Computed values

According to DFT (r2SCAN), Si₄GeSn₃ (R3m) (+1% (0001) biaxial strain) has a minimum optical phonon frequency ω_min at the Γ point (imaginary modes negative) of 38.29 cm^-1.

At the DFT (LDA) level, PbGe₅ (P3m1) shows a minimum optical phonon frequency ω_min at the Γ point (imaginary modes negative) of 39.06 cm^-1.

At the PET-MAD-S 1.6 (machine-learned potential) level, Na₄BaAs₂ (R3̄m) shows a minimum optical phonon frequency ω_min at the Γ point (imaginary modes negative) of 64.35 cm^-1.

At the DFT (r2SCAN) level, Na₂PbBr₄ (Cmmm) shows a minimum optical phonon frequency ω_min at the Γ point (imaginary modes negative) of 38.41 cm^-1, a ⟨ε∞⟩ of 3.347 and a mean long-wavelength refractive index of 1.829.

At the rVV10 level, skippenite (Bi₂Se₂Te) (R3̄m) (+0.75% (0001) biaxial strain) shows a minimum optical phonon frequency ω_min at the Γ point (imaginary modes negative) of 40.80 cm^-1.

According to DFT (r2SCAN), Sc₉Hf₂Zr (Immm) (-2.25% [010] uniaxial strain) has a minimum optical phonon frequency ω_min at the Γ point (imaginary modes negative) of 73.05 cm^-1.

At the HSE12s level, CrB-type ZrSi shows a minimum optical phonon frequency ω_min at the Γ point (imaginary modes negative) of 163.8 cm^-1.

According to HISS, NbRu2Ga (Fm-3m) (on the lattice of VRu2Ga) has a minimum optical phonon frequency ω_min at the Γ point (imaginary modes negative) of 250.6 cm^-1.

At the DFT (r2SCAN) level, V2MoO8 (Cmm2) (+2% uniaxial strain along [100]) shows a minimum optical phonon frequency ω_min at the Γ point (imaginary modes negative) of -224.1 cm^-1, a ⟨ε∞⟩ of 5.774 and a mean long-wavelength refractive index of 2.403.

At the PET-OMat-S+D3(BJ) (machine-learned potential) level, Cu₄Zr₂Se₃S₃ (Cm) shows a minimum optical phonon frequency ω_min at the Γ point (imaginary modes negative) of 29.23 cm^-1.

According to DFT-PBEsol, Mg₃La₃AlGa₂Si₃ (C2) has a minimum optical phonon frequency ω_min at the Γ point (imaginary modes negative) of 73.75 cm^-1.

At the DFT (r2SCAN) level, GeSiC (P3m1) (-1% [0001] uniaxial strain) shows a minimum optical phonon frequency ω_min at the Γ point (imaginary modes negative) of 92.43 cm^-1.

According to PET-OMat-S (machine-learned potential), RbMoTeO₆ (P312) has a minimum optical phonon frequency ω_min at the Γ point (imaginary modes negative) of 64.46 cm^-1.

At the DFT-PBEsol level, In₅NP₂As₂ (R3m) ((0001) in-plane biaxial strain of -2.4%, no out-of-plane cell relaxation) shows a minimum optical phonon frequency ω_min at the Γ point (imaginary modes negative) of 27.32 cm^-1.

At the PET-MAD-S 1.6 (machine-learned potential) level, Cu₄Sn (I4/m) (-0.8% (001) biaxial strain) shows a minimum optical phonon frequency ω_min at the Γ point (imaginary modes negative) of 102.5 cm^-1.

At the DFT-PBEsol level, Cd₂Si₂PSbAs₂ (C2) (+1% [010] uniaxial strain) shows a minimum optical phonon frequency ω_min at the Γ point (imaginary modes negative) of 44.43 cm^-1.

According to PET-OMat-S (machine-learned potential), Mn₂FeCo (Pmm2) (pressurized to 4 GPa) has a minimum optical phonon frequency ω_min at the Γ point (imaginary modes negative) of 162.7 cm^-1.

According to DFT-PBEsol, Pb4SSeTe2 (R-3m) has a minimum optical phonon frequency ω_min at the Γ point (imaginary modes negative) of 37.18 cm^-1.

According to MACE-MPA-0 (machine-learned potential), In₃AlSbP₃ (Pmm2) has a minimum optical phonon frequency ω_min at the Γ point (imaginary modes negative) of 60.94 cm^-1.

At the DFT (r2SCAN) level, Au₃CuAg₂ (C2/m) (-1.5% [010] uniaxial strain) shows a minimum optical phonon frequency ω_min at the Γ point (imaginary modes negative) of 62.21 cm^-1.

According to hybrid DFT (HSE06), Pt₂PdGa (P4/mmm) has a minimum optical phonon frequency ω_min at the Γ point (imaginary modes negative) of 68.39 cm^-1.

At the vdW-DF-cx level, SrZnO₂ (P3₁21) shows a minimum optical phonon frequency ω_min at the Γ point (imaginary modes negative) of 22.37 cm^-1.

According to DFT (r2SCAN), CdZn4SeTe4 (Imm2) has a minimum optical phonon frequency ω_min at the Γ point (imaginary modes negative) of 41.52 cm^-1, a ⟨ε∞⟩ of 7.583 and a mean long-wavelength refractive index of 2.754.

At the HISS level, CaPtSiGe₂ (I4mm) shows a minimum optical phonon frequency ω_min at the Γ point (imaginary modes negative) of 110.8 cm^-1.

According to vdW-DF3-opt2, YAsV₂O₈ (I4̄m2) has a minimum optical phonon frequency ω_min at the Γ point (imaginary modes negative) of -193.2 cm^-1.

At the r2SCAN+D3(BJ) level, Sr₂TeI₂ (P3̄m1) shows a minimum optical phonon frequency ω_min at the Γ point (imaginary modes negative) of 45.08 cm^-1.

According to DFT (r2SCAN), Ca₃PN₃ (P4/mmm) has a minimum optical phonon frequency ω_min at the Γ point (imaginary modes negative) of -521.5 cm^-1.

At the DFT-PBEsol level, WZ GaAs (shear strain of +2.25% between the [0001] and [112̄0] directions) shows a minimum optical phonon frequency ω_min at the Γ point (imaginary modes negative) of 53.94 cm^-1.

According to hybrid DFT (HSE06), MgCd₂S₂Te (P3m1) (+1.5% (0001) biaxial strain) has a minimum optical phonon frequency ω_min at the Γ point (imaginary modes negative) of 36.07 cm^-1.

According to DFT-PBEsol, HfNbO₄ (I4₁md) has a minimum optical phonon frequency ω_min at the Γ point (imaginary modes negative) of -57.05 cm^-1.

At the r2SCAN+D3(BJ) level, 2H-NbSe₂ (P6₃/mmc) (+3% (0001) biaxial strain) shows a minimum optical phonon frequency ω_min at the Γ point (imaginary modes negative) of 18.40 cm^-1.

At the DFT-PBEsol level, Ga₄AlPAs₄ (R3m) (-0.75% (0001) biaxial strain) shows a minimum optical phonon frequency ω_min at the Γ point (imaginary modes negative) of 44.75 cm^-1.